Within HSEsol, a (10-10)-oriented surface of magnesium scandium tin oxide (MgSc$_2$SnO$_6$) (space group P-3m1) (11.6 Å thick layer) is found to have a calculated min. direct gap of 2.823 eV.

Within optB88-vdW, a sheet of RuI3 (space group R-3) (2 layers) is found to have a DOS near E$_F$ (about ±0.2 eV) of 1.391 states/eV per atom.

Within DFT-r2SCAN, a (100)-oriented surface of intermetallic BaAu$_2$GaAl (space group I-4m2) (8.9 Å thick layer) is found to have a DOS near E$_F$ (about ±0.2 eV) of 0.687 states/eV per atom.

A Te-for-Sb substitution in potassium barium antimonide (KBaSb) (space group F-43m) (sublattice concentration 1/8) was studied in PBEsol+D3(BJ) (remark: doubtful: it includes the strain energy of another functional's geometry), where its substitution energy E$_{sub}$ equals -0.15 eV.